Calculated properties

## β-Ga₂O₃(010) slab with a fluorinated surface holding 11.6 F per nm², ligand transfer F* + BBr3 → Br* + BFBr2, which hands Br to a top Ga atom (originally bonded to 3 F and 2 O), 1.37 nm² cell
r2SCAN+rVV10 results
remark: the ligand ends on another atom; the surface is metastable, as it has a lower form
Br-Ga distance in the product between the atoms that were meant to bond: 3.62 Å